First-principles data

## bare AlN(10-10), Cl atom (bonded to Si, and to Al of the surface) of intact adsorbed SiMe3Cl, coverage 1.08 per nm²
HSE06 ΔSCF on r2SCAN+rVV10 geometries results
remark: not checked against measurements; at best metastable, as a reacted form is lower
ΔBE(Cl 2p3/2) relative to gas-phase (CH3)3SiCl (Cl bonded to Si): 0.38 eV

## wurtzite AlN with 50% In on the cation sublattice, fully relaxed, single Al₂₄In₂₄N₄₈ SQS, single domain
DFT (PBEsol) results
remark: not checked against measurements
elastic constant C11: 279 GPa
elastic constant C12: 120 GPa
elastic constant C13: 99 GPa
elastic constant C33: 287 GPa
elastic constant C44: 71 GPa

## OH-terminated amorphous Al₂O₃ (7.2 OH nm⁻²), trimethylaluminium adsorbed on a full inhibitor layer of acetic acid (bound by AcOH + OH* → C2H3O2* + H2O; 5.4 per nm²), less one molecule per cell,, supercell area of 1.11 nm²
transition-state theory on ωB97M-V//r2SCAN+rVV10 results
remark: not checked against measurements; one patch of a glass that a learned potential made; the reference layer relaxed to a lower form; the slab has a lower form; with estimated vibrations
Arrhenius desorption activation energy of the intact molecule at 250 °C: 1.50 eV
log10 of the rate coefficient for molecular desorption in s⁻¹ at 150 °C: 1.4
log10 of the rate coefficient for molecular desorption in s⁻¹ at 250 °C: 4.9
log10 of the rate coefficient for molecular desorption in s⁻¹ at 350 °C: 7.2

## interstitial H near the Si(110)/SiO₂ interface, d = 0.0 Å into Si from interface 2, O-bonded (1) for q = +1, Si-bonded (1) for q = -1
HISS results
remark: one site in one model; a metastable level in HSE06; a charge may be bound only by the small cell; the same calculation in HSE06 missed its lab check
Fermi energy relative to the Si VBM at which charge states 0 and -1 are equally stable: 0.90 eV

## (100) face of Si₀.₅Ge₀.₅, 2×1 reconstructed and covered with one hydrogen per dimer atom, after gaining 2.4 HF units per square nanometer, recoil ejection of SiF3 from the surface, single 4.088 eV recoil event, entire SiF₃ fragment knocked perpendicularly away from the surface, initially held by 1 Si–Ge bond with its Si atom 1.01 Å lower than the highest atom, lateral cell area 1.22 nm², 0 K
r2SCAN molecular dynamics results
E_kin,⊥(SiF₃) at t = 17.8 fs: 3.46 eV
E_kin,⊥(SiF₃) at t = 37.3 fs: 2.48 eV
E_kin,⊥(SiF₃) at t = 59.8 fs: 1.61 eV
E_kin,⊥(SiF₃) at t = 89.8 fs: 0.84 eV
E_kin,⊥(SiF₃) at t = 131.8 fs: 0.45 eV

## formation of [Y(C₂H₃O₂)(H₂O)₆]²⁺ and 2 H₂O from [Y(H₂O)₈]³⁺ and C₂H₃O₂⁻ in aqueous solution, ligand, in any protonation state: acetate
PBE0-D3(BJ)/SMD//B3LYP-D4 with no outer waters results
remark: the same calculation in ωB97M-V/SMD missed its lab check; the method's mean absolute error on like measurements is 8.8 log units
log₁₀ K_bind (25 °C): 7.9

## tetragonal α-cristobalite SiO₂(101) slab covered by 2.4 OSi(CH3)3 and 2.4 OH per nm², etch step (*O)Si(CH3)3 + HI(g) → (*O)SiI(CH3)2 + CH4(g) (HI replacing CH3), cell area 1.63 nm²
transition-state theory on HSE06-D3(BJ)//r2SCAN+rVV10 results
remark: r2SCAN+rVV10 missed its lab check on barriers
common logarithm of the reaction frequency per free site in s⁻¹ at 25 °C, gas supplied at 1 Torr: -19.3
common logarithm of the reaction frequency per free site in s⁻¹ at 250 °C, gas supplied at 1 Torr: -10.3
common logarithm of the reaction frequency per free site in s⁻¹ at 600 °C, gas supplied at 1 Torr: -5.4
lg(k/s⁻¹) at 25 °C, reactant already adsorbed: -13.1
lg(k/s⁻¹) at 250 °C, reactant already adsorbed: -2.7

## amorphous InGaZnO4 of low density (5.53 g/cm³), O atom (bonded to 1 In and 2 Ga; 3.27 Å from the defect) at interstitial H (charge -1; as a hydroxyl; nearest metals Ga at 2.4 Å, Zn at 2.5 Å, In at 3.1 Å, Ga at 3.4 Å and Zn at 3.6 Å)
LAK on r2SCAN geometries results
remark: such values missed their lab check; a learned potential made the glass; metals trap two of the electrons, and in HSE06 such forms are almost never as stable as charge +1; includes a lasting rearrangement of the glass
¹⁷O quadrupole coupling C_Q (eQV_zz/h): 5.17 MHz

## H/4H-SiC(0001) at a coverage of one H on every surface Si site, etch step (*C)3SiH + CH3(g) → (*C)3Si• + CH4(g) (CH3• taking H), in-plane cell area of 0.98 nm²
transition-state theory on HSE06-D3(BJ)//r2SCAN+rVV10 results
remark: this method missed its lab check on barriers; on the hexagonally stacked one of this polytype's two terraces; semilocal DFT tends to lower or remove radicals' barriers
decadic logarithm of the barrier-crossing frequency per vacant site in s⁻¹ from the gas at 1 Torr and 25 °C: 3.9
decadic logarithm of the barrier-crossing frequency per vacant site in s⁻¹ from the gas at 1 Torr and 250 °C: 4.1
decadic logarithm of the barrier-crossing frequency per vacant site in s⁻¹ from the gas at 1 Torr and 600 °C: 4.5
log10 of the rate constant in s⁻¹ for passage from the adsorbed state through the TS at 25 °C: 10.3

## clean (110) surface of tungsten, reaction Hf(NEtMe)4 → Hf(NEtMe)3* + NEtMe* (Hf(NEtMe)4 = tetrakis(ethylmethylamido)hafnium) at a full inhibitor layer of (dimethylamino)trimethylsilane (bound by SiMe3(NMe2) → SiC5H14N* + ½ H2; 2.0 per nm²), surface cell area 1.48 nm², p = 10 Pa
transition-state theory on optB88-vdW//r2SCAN+rVV10 results
remark: not checked against measurements; its electronic state is in doubt; the inhibitors move aside, over an unknown barrier; the product can fall back, so it assumes a further step that takes 1 s; with estimated vibrations
log10 of the net rate per site in s⁻¹ at 150 °C, for this reaction in the absence of competing ones: -25.7
log10 of the net rate per site in s⁻¹ at 250 °C, for this reaction in the absence of competing ones: -24.7
log10 of the net rate per site in s⁻¹ at 350 °C, for this reaction in the absence of competing ones: -24.0

## H/Ge(110) surface, H-covered everywhere but the reaction site, reaction Ga(CH3)3(g) → Ga(CH3)2* + CH3* (dissociative adsorption) at two bonded surface atoms (bare Ge and bare Ge), surface supercell of 1.36 nm²
rev-vdW-DF2//r2SCAN+rVV10 results
remark: not checked against measurements
reactant adsorption energy (negative if bound): -0.51 eV
reaction energy relative to the separated reactants: -1.70 eV

## Si(100)-2×1 surface with one NH₂ and one H per dimer and all NH₂ groups aligned on one side of the row, reaction N-H* + SiH(NMe2)3 → N-SiH(NMe2)2* + HNMe2 (first ligand exchange), simulation cell of area 1.18 nm²
RPBE//r2SCAN+rVV10 results
remark: r2SCAN+rVV10 missed its lab check on barriers
activation energy E_a measured from the adsorbed state: 1.33 eV
energy of the transition state with respect to the infinitely separated reactants: 1.76 eV
reverse barrier height measured from the adsorbed product state: 1.29 eV
overall activation energy (maximum energy increase from any state to any later state, including desorption): 1.76 eV

## aniline on the clean Co(0001) surface, adsorbed without dissociation, 1.19/nm²
r2SCAN+rVV10 results
deformation energy of the substrate: 0.26 eV
adsorbate distortion energy: 0.92 eV
interaction energy of adsorbate and substrate frozen in their adsorbed geometries: -3.27 eV
ΔE_c,nl on adsorption (nonlocal dispersion term): -0.79 eV

## wurtzite CdS [P63mc], interstitial Ni, with the pure elements as reservoirs
r2SCAN+rVV10 with HSE06 band edges results
remark: a lower state may be missing; not checked against measurements
midgap formation energy: 1.16 eV
equilibrium charge state for a mid-gap Fermi level: 1 e

## gaseous RhBr(CO)2⁻, doublet, anion of: bromodicarbonylrhodium
ωB97X-D3(BJ) results
ZPE: 0.428 eV
lowest harmonic vibrational wavenumber: 18 1/cm
highest ν_harm: 2036 1/cm

## AlIr [Pm3̄m, cubic], N diffusing interstitially
r2SCAN meta-GGA results
remark: not checked against measurements; the real crystal is probably full of vacancies, unlike this ideal one
migration energy for three-dimensional diffusion excluding zero-point energy: 0.55 eV
migration energy for three-dimensional diffusion including zero-point energy: 0.54 eV

## clean GaAs(001) beta2(2x4), reaction GaCl3(g) → GaCl2* + Cl* (dissociative adsorption) at the two atoms of one dimer (bare As and bare As), first-layer dimer, supercell area 2.55 nm²
HSE06-D3(BJ)//r2SCAN+rVV10 results
remark: not checked against measurements
reactant adsorption energy (negative if bound): -1.85 eV
reaction energy relative to the separated reactants: -1.07 eV

## Ruddlesden-Popper phase Sr₅Ti₄O₁₃, (001) film at -3% biaxial strain, space group Ccce, the ideal Ruddlesden-Popper cell's axes a ≤ b
r2SCAN+rVV10 results
remark: this method missed its lab check; r2SCAN+rVV10 missed a lab check of how strain shifts anatase's soft mode
soft phonon frequency for polarization along a: 148 1/cm
soft TO mode frequency for E ∥ b: 148 1/cm
soft phonon frequency for polarization along c: 102 1/cm
a-axis soft-mode contribution normalized to the a-axis ionic dielectric constant: 0.10
relative contribution of the soft mode to the lattice dielectric constant along b: 0.10
proportion of the ionic dielectric response along c arising from the soft phonon: 0.27

## charge-compensated Gd/Ge co-doped polar orthorhombic Hf₀.₅Zr₀.₅O₂ (Pca2_1) with Gd on 6.25% and Ge on 3.12% of cation sites and vacancies on 1.56% of O sites, stress-free, one Zr₁₅Hf₁₄Gd₂GeO₆₃ SQS, most favourable unconstrained ferroelectric reversal path identified in a cell of 32 f.u.
r2SCAN+rVV10 results
remark: 4f levels left out
transition-state cell volume normalized per cation site: 33.97 Å3
theoretical VBM–CBM gap (at the transition state): 4.09 eV

## the gas-phase ligand exchange Ir(acac)(CO)2 + SiH2Cl2 → IrH(CO)2 + SiHCl2OC(CH3)(CHC(CH3)(O)), acac: acetylacetonate
ωB97M-V//ωB97X-D3(BJ) results
remark: not checked against measurements; the saddle lies below the separated products
298 K activation enthalpy for the singlet channel measured from the separated-reactant asymptote: 85.8 kJ mol⁻¹

## gas-phase reaction GaH2(OtBu) → GaH2 + OtBu
a collision-limit estimate on ωB97M-V//PBE0-D3(BJ) results
remark: not checked against measurements
log10 of the upper-bound first-order rate constant (s⁻¹) in the high-pressure limit at 200 °C: -24.8
log10 of the upper-bound first-order rate constant (s⁻¹) in the high-pressure limit at 300 °C: -17.2
log10 of the upper-bound first-order rate constant (s⁻¹) in the high-pressure limit at 400 °C: -11.9

## bare Ru(0001), C atom (in C2H5Zn; bonded to 2 H, C and Zn) of the adsorbed product of the step ZnEt2 → ZnEt* + Et*, coverage 0.99 per nm²
PBEsol ΔSCF on r2SCAN+rVV10 geometries results
remark: not checked against measurements; the product may have lower forms; a charge-transfer final state, so the main line may lie higher
core-level C 1s binding-energy shift (relative to C bonded to 2 H, C and Zn in gaseous ZnEt2, after adding the adsorbate-free surface's work function): -1.35 eV

## gas-phase reaction [Zr(NMe2)4]2 → 2 Zr(NMe2)4
ωB97M-V//PBE0-D3(BJ) results
remark: not checked against measurements
dissociation enthalpy at 298 K: 88.9 kJ mol⁻¹
ΔG (298 K, 1 bar): 5 kJ mol⁻¹
ΔG (500 K, 1 bar): -47 kJ mol⁻¹
ΔG (700 K, 1 bar): -95 kJ mol⁻¹

## Au₅InK₃ [Imma, orthorhombic], r2SCAN-optimized geometry with lattice parameters a < c < b
r2SCAN + SOC results
G/A (ballistic) across (111): 0.206 ×10¹⁵ S/m²